First-principles data

Task: estimate the DFT-r2SCAN result for an O atom (bonded to 2 In, 1 Ga and 1 Zn at 1.80 to 2.23 Å) in amorphous In-Ga-Zn oxide (In:Ga:Zn = 3:1:1) (defect-free, quenched sample 7) (remark: such values missed their lab check; a learned potential made the glass).
Answer: electric quadrupole coupling constant C_Q of the O-17 nucleus -3.53 MHz and quadrupolar asymmetry 0.52

Q: What does DFT-HSE06 give for S on C's site next to interstitial C in C (space group Fd-3m) (charge +1, spin 1/2, about C1 symmetry, nucleus: C with 3 C at 1.33 to 1.47 Å and 1 S at 1.73 Å, part of the defect, 1.33 Å from the atom with the most spin)?
A: The smallest-magnitude principal value of the ¹³C hyperfine tensor is -23.8 MHz, the A(¹³C) principal value (second largest in magnitude) is -25.6 MHz, the largest-magnitude principal component of the carbon-13 HFC tensor is -32.7 MHz and the core-polarization contribution to the ¹³C isotropic hyperfine coupling constant is 2.08 MHz.

Q: What does r2SCAN + T-matrix and Boltzmann transport give for a Na substitutional on C (Na_C) in 4H-silicon carbide (space group #186) (4H, hexagonal C site, q=+2, 1 unpaired e⁻, Na in a vacancy–interstitial-like position, 1·10²⁰ defects per cm³, free-carrier scattering neglected, orientation average) (remark: this method missed its lab check on dopants that give free carriers; the defect's scattering is probably a little low; leaves out scattering by the defect's spin or reorientation; may not be converged in the phonon mesh)?
A: The phonon thermal conductivity degradation (T = 300 K) is 66 % and the 1/κ_defective − 1/κ_pristine at room temperature is 4.5 m K/kW.

Q: What does RPBE//r2SCAN+rVV10 give for the reaction AlMe3 → AlMe2* + Me* (dissociative adsorption) on Cu(110) clean surface (surface cell area 1.08 nm²) (remark: not checked against measurements)?
A: The energy of adsorption before reaction, with negative values for bound states is 0.01 eV and the product energy referenced to the separated reactants is 0.01 eV.

Q: What does DD-PBE0 on HSE06 geometries give for an As–P defect pair (As_N–P_N) in gallium(III) nitride (charge +1, spin 1/2, about C1 symmetry, nucleus: Ga with 2 N at 1.87 Å, 1 P at 2.23 Å and 1 As at 2.30 Å, 2.3 Å from the atom with the most spin) (remark: the sign means little, as η is near 1)?
A: The ⁶⁹Ga quadrupole coupling constant is 37.9 MHz.

Q: What does rev-vdW-DF2 give for the band of the symmetric Ti-O stretch of OH bonded to three Ti (mixed with the Ti-O stretch of O bonded to three Ti; the higher in wavenumber of 2 such; 3 modes per cell) on O-capped TiN(111), 1 ML O at next-layer N sites, H on one O in three (0.9 nm² supercell) (remark: not checked against measurements; an idealized termination)?
A: The IR intensity per cell with the field normal to the surface is 0.0 km/mol.

Task: estimate the r2SCAN+rVV10 result for a shorted capacitor of wurtzite Al0.67Sc0.33N (0001) on Pt(111) and under Nb-ended NbN(111) (8 cation planes thick, ordered alloy with zigzag chains of the rarer cation, fcc Pt and rock-salt NbN strained to fit the film, abrupt single-domain model, polarized toward the top interface, planes counted from the interface that the polarization points away from) (remark: not checked against measurements; the top electrode is strained by up to 5.0%).
Answer: layer-resolved out-of-plane cation–anion polar shift (cation layer 7) 0.45 Å and layer-resolved out-of-plane cation–anion polar shift (cation layer 8) 0.42 Å

Q: What does r2SCAN with HSE06 band edges give for Nb on Y's site in YAl3N4 (space group Cm) (an ordered alloy, in the growth that favours it most, with chemical potentials relative to the elements of -1.64 eV for Nb and -2.89 eV for Y) (remark: the host itself is unstable; the chemical potentials are unsure; not checked against measurements)?
A: The defect formation energy at the valence band maximum (q = +2) is -5.20 eV, the defect formation energy at the valence band maximum (q = +1) is -2.49 eV, the defect formation energy at the valence band maximum (q = 0) is 0.69 eV, the defect formation energy at the valence band maximum (q = -1) is 4.56 eV, the defect formation energy at the valence band maximum (q = -2) is 8.81 eV and the formation energy with the Fermi level at midgap is -1.49 eV.

Q: What does DFT-r2SCAN give for an In atom (with a share of the trapped electrons; neighbours O at 2.15, 2.20, 2.28 and 2.33 Å; nearest metal Ga at 2.78 Å; 1.67 Å from the defect) at an O vacancy (charge 0; the missing O was bonded to 2 In and 1 Ga; nearest metals In at 1.7 Å, Ga at 1.8 Å, In at 2.6 Å, Zn at 3.7 Å and Ga at 3.8 Å) in amorphous In-Ga-Zn oxide (In:Ga:Zn = 10:1:1) (remark: such values missed their lab check, which had only other elements; a learned potential made the glass)?
A: The C_Q(¹¹⁵In) is -247 MHz and the quadrupolar asymmetry is 0.42.

Task: estimate the PBE0-D3(BJ)//ωB97X-D3(BJ) result for gas-phase ligand exchange between Ir(CH3)F5 and Al(CH3)3 to form Ir(CH3)2F4 and Al(CH3)2F (remark: not checked against measurements; DFT didn't confirm the whole path; strong spin-orbit coupling is left out).
Answer: quartet-path TS enthalpy at 298 K, elementary step 2 of 2, from separated reactants -259.5 kJ/mol

Task: estimate the r2SCAN on r2SCAN+rVV10 geometries result for a free-standing (-111) film of 6 cation layers cut from monoclinic (P21/c) ZrO2 (bare, doped with 2 Sm for Zr and 1 O vacancy per 44 Å² cell, dopants in the second cation layer) (remark: the same calculation in r2SCAN+rVV10 missed its lab check; includes a move of the O vacancy to the surface).
Answer: segregation energy relative to the film midplane, with E_seg < 0 meaning segregation is favourable -0.491 eV per Sm

Q: What does HSE06 on r2SCAN geometries give for an O atom (bonded to 2 In and 2 Zn; 3.49 Å from the defect) at an O vacancy (charge 0; the missing O was bonded to 1 In and 3 Zn; nearest metals In at 1.5 Å, Zn at 1.9 Å, Zn at 2.2 Å, Zn at 2.9 Å and Zn at 3.3 Å) in amorphous indium-zinc oxide (1:1 In:Zn) (remark: such values missed their lab check; a learned potential made the glass)?
A: The electric quadrupole coupling constant C_Q of the O-17 nucleus is -3.76 MHz.

Task: estimate the r2SCAN ΔSCF on r2SCAN+rVV10 geometries result for a C atom (in a molecule with no bond to the surface; bonded to 3 H and C; one of 2 alike) of intact adsorbed iPrOH on α-quartz SiO2(0001) with 9.7 geminal silanols per nm² (coverage 0.70 per nm²) (remark: not checked against measurements).
Answer: C 1s BE shift relative to C bonded to 3 H and C in isolated gas-phase IPA, 2-atom average -0.33 eV, initial-state part of the C 1s shift (relative to C bonded to 3 H and C in gaseous iPrOH, a mean over 2 such atoms) 0.38 eV and final-state (screening) part of the C 1s shift (relative to C bonded to 3 H and C in gaseous iPrOH, a mean over 2 such atoms) -0.71 eV

Q: What does DFT-PBEsol give for the band of the bend of OH bonded to two Zr (the 2nd highest in wavenumber of 4 such; 4 modes per cell) on hydroxylated monoclinic ZrO2(001) (bridging OH density 7.5 nm⁻²) (1.1 nm² supercell) (remark: not checked against measurements)?
A: The IR intensity per cell with the field normal to the surface is 130 km/mol.

Task: estimate the DFT-HSE06 result for V_As near the Al2O3/In0.5Ga0.5As(110) interface (5.0 Å from interface 1 toward the In0.5Ga0.5As bulk, top (110) In0.5Ga0.5As/Al2O3 boundary, bonds to 2 Ga + 2 In) (remark: one site in one model; a metastable level; includes a wider rearrangement of the stack; this method missed its lab check).
Answer: 0/-1 CTL relative to the In0.5Ga0.5As VBM 0.28 eV, CTL (0/-1) depth below the In0.5Ga0.5As CBM 0.24 eV, (0/-1) charge transition level above the a-Al2O3 VBM 4.34 eV and conduction band minimum of amorphous Al2O3 minus the (0/-1) charge transition level 1.10 eV

Task: estimate the DFT-r2SCAN result for Bi at the Σ17 (530)[001] symmetric tilt grain boundary in bcc Mo (substituting on the most open Mo site, one solute atom per 0.87 nm²) (remark: this method missed its lab check).
Answer: segregation energy relative to a substitutional site in bulk Mo (negative = favorable segregation) -1.43 eV